Task: estimate the r2SCANh result for monoclinic LiNbO₂F₂ [No. 4].
Answer: total magnetic moment per atom 0.0 μB per atom

Q: What does Boltzmann equation in r2SCAN+rVV10 give for In3GaSb4 [I-42m]?
A: The wave-like tunneling fraction of the lattice thermal conductivity at 300 K from the Boltzmann transport equation with r2SCAN is 0.75 %, the lattice thermal conductivity anisotropy ratio κ_max/κ_min at 300 K (BTE, r2SCAN) is 1.10, the lattice thermal conductivity along the least conductive direction at 300 K (BTE, r2SCAN) is 10.81 W/(m·K), the mean relative phonon linewidth at 300 K (BTE, r2SCAN) is 0.90 % and the direction-averaged lattice thermal conductivity κ_L at 300 K from dispersion-corrected r2SCAN is 11.57 W/(m·K).

Task: estimate the r2SCAN result for rhombohedral Cs₄HgGa₁₂Sb₆P₄ [No. 146].
Answer: lattice thermal conductivity along the a axis at 300 K from the Boltzmann transport equation with r2SCAN 0.84 W/(m·K), κ_L along b at 300 K (r2SCAN, phonon BTE) 0.84 W/(m·K), κ_L,c(300 K) from DFT (r2SCAN) + phonon BTE 0.85 W/(m·K), cutoff MFP giving half of the total lattice thermal conductivity at 300 K by the BTE with the r2SCAN meta-GGA 88.6 nm, isotropic average of the lattice thermal conductivity tensor at 300 K without isotopic disorder (phonon Boltzmann equation, r2SCAN meta-GGA) 0.85 W/(m·K) and four-phonon scattering fraction for heat-carrying modes at 300 K from the Boltzmann transport equation with r2SCAN 14.1 %

Q: What does r2SCAN+rVV10 give for orthorhombic RbAg₂I₃ [No. 31]?
A: The enthalpy of formation is -0.7 eV/atom.

Task: estimate the r2SCAN result for the (321) surface of cubic Ir₃In₃Ge₄ [No. 229].
Answer: workfunction 4.3 eV

Task: estimate the r2SCAN+rVV10 result for rhombohedral Rb₄NaEr₂(SeO₃)F₉ [No. 160] (remark: 4f levels left out).
Answer: calculated energy band gap 5.7 eV

Q: What does r2SCAN with the gap of HSE06, with independent particles give for NiO2 [Pnma]?
A: The optical constant k of the film at 365 nm is 1.16 and the film refractive index at 365 nm is 4.12.

Task: estimate the Meep, on r2SCAN with the gap of HSE06 result for monoclinic NaSrCaGeN₃ [No. 15].
Answer: wire-grid extinction ratio (ER) at λ = 193 nm 37.6 dB and wire-grid polarizer transmittance at 193 nm 25 %